Computed values

* gas-phase dissociation HiPr-fmd → CH3CHNCHNHCH(CH3)2 + CH3, parent molecule: N,N'-diisopropylformamidine: PBE0-D3(BJ)//ωB97X-D3(BJ) (remark: not checked against measurements) bond cleavage energy at 0 K 3.08 eV
* gas-phase dissociation TiMeF2 → TiMeF + F: CCSD(T)//ωB97X-D3(BJ) (remark: not checked against measurements) bond cleavage energy at 0 K 6.61 eV
* the gas-phase dissociation BiBr2 → BiBr + Br: B2GP-PLYP-D3(BJ)//ωB97X-D3(BJ) (remark: not checked against measurements) bond cleavage energy at 0 K 2.27 eV
* gas-phase dissociation Sn(NHMe)(NEtMe) → Sn(NEtMe) + NHMe: r2SCAN-D4//ωB97X-D3(BJ) (remark: not checked against measurements) bond cleavage energy at 0 K 2.71 eV
* the gas-phase dissociation HfOF2 → HfOF + F: CCSD(T)//ωB97X-D3(BJ) (remark: not checked against measurements) bond cleavage energy at 0 K 6.34 eV
* gas-phase dissociation SiMe2(OSiH3) → SiMe2 + SiH3O: ωB97M-V//ωB97X-D3(BJ) (remark: not checked against measurements) bond cleavage energy at 0 K 4.39 eV
* gas-phase dissociation MoO(OEt) → MoO + OEt: r2SCAN-D4//ωB97X-D3(BJ) (remark: not checked against measurements; a structure keeps a stray imaginary mode) bond cleavage energy at 0 K 4.36 eV
* the gas-phase dissociation CClBrI2 → CClBrI + I: B2GP-PLYP-D3(BJ)//ωB97X-D3(BJ) (remark: not checked against measurements) bond cleavage energy at 0 K 1.65 eV
* gas-phase dissociation Mo(NtBu)2Br → Mo(NtBu)2 + Br: PBE0-D3(BJ)//ωB97X-D3(BJ) (remark: not checked against measurements; a ground state's spin is unsure) bond cleavage energy at 0 K 4.17 eV
* gas-phase dissociation Si(NMe2) → Si + NMe2: ωB97M-V//ωB97X-D3(BJ) (remark: not checked against measurements) bond cleavage energy at 0 K 3.94 eV
* SnFI2 → SnI2 + F (gas phase): CCSD(T)//ωB97X-D3(BJ) (remark: not checked against measurements) bond cleavage energy at 0 K 3.16 eV
* gas-phase dissociation P(iPr)Cl2 → P(iPr)Cl + Cl: ωB97M-V//ωB97X-D3(BJ) (remark: not checked against measurements) bond cleavage energy at 0 K 3.54 eV
* gas-phase dissociation Rh(EtCp)(CO)2 → Rh(EtCp)(CO) + CO: ωB97M-V//ωB97X-D3(BJ) (remark: not checked against measurements; far from the other functionals; a ground state's spin is unsure) bond cleavage energy at 0 K 2.10 eV
* gas-phase dissociation SiI(OMe)2 → Si(OMe)2 + I: PBE0-D3(BJ)//ωB97X-D3(BJ) (remark: not checked against measurements) bond cleavage energy at 0 K 1.54 eV
* gas-phase dissociation SnMe3(CH2tBu) → SnMe3 + CH2tBu: PBE0-D3(BJ)//ωB97X-D3(BJ) (remark: not checked against measurements) bond cleavage energy at 0 K 2.77 eV
* AlH2(NH3) → AlH(NH3) + H (gas phase): r2SCAN-D4//ωB97X-D3(BJ) (remark: not checked against measurements) bond cleavage energy at 0 K 2.74 eV
* IrF2Cl → IrFCl + F (gas phase): PBE0-D3(BJ)//ωB97X-D3(BJ) (remark: not checked against measurements) bond cleavage energy at 0 K 3.33 eV
* gas-phase dissociation AlMe2(iBu) → AlMe2 + iBu: B2GP-PLYP-D3(BJ)//ωB97X-D3(BJ) (remark: not checked against measurements) bond cleavage energy at 0 K 3.30 eV
* the gas-phase dissociation CH3CCl3 → CH3CCl2 + Cl, parent molecule: 1,1,1-trichloroethane: B2GP-PLYP-D3(BJ)//ωB97X-D3(BJ) (remark: not checked against measurements) bond cleavage energy at 0 K 3.04 eV
* gas-phase dissociation NMe2 → MeN=CH2 + H, parent molecule: dimethylaminyl radical: ωB97M-V//ωB97X-D3(BJ) (remark: not checked against measurements) bond cleavage energy at 0 K 1.46 eV
* gas-phase W(CO)5 fragmentation yielding W(CO)4 and CO: ωB97M-V//ωB97X-D3(BJ) (remark: not checked against measurements) bond cleavage energy at 0 K 1.82 eV
* gas-phase dissociation AcOEt → OEt + CH3CO, parent molecule: ethyl acetate: CCSD(T)//ωB97X-D3(BJ) (remark: not checked against measurements; a structure keeps a stray imaginary mode) bond cleavage energy at 0 K 4.25 eV
* gas-phase dissociation ZrEtCl → ZrCl + C2H5: CCSD(T)//ωB97X-D3(BJ) (remark: not checked against measurements; a ground state's spin is unsure) bond cleavage energy at 0 K 3.08 eV
* gas-phase dissociation Mo(NMe2)3 → Mo(NMe2)2 + NMe2: ωB97M-V//ωB97X-D3(BJ) (remark: not checked against measurements) bond cleavage energy at 0 K 3.14 eV